DFT (PBEsol) run on Zn₄InGaO₇ in No. 194 (remark: doubtful: it includes the strain energy of another functional's geometry) finished: heat of formation = -1.62 eV atom⁻¹